Calculated properties

DFT (PBE) run on AuGaGeTe3Se (P1) finished: energy of mixing from AuGaGeSe4 and AuGaGeTe4 in the I-4 structure = 4.390 meV/atom